When MoO3 (I-43m) (ion: H, by: interstitial, directions: 3) is calculated with a learned potential (on structures that it relaxed and DFT didn't), the MLIP hydrogen interstitial migration energy for three-dimensional diffusion is 0.94 eV.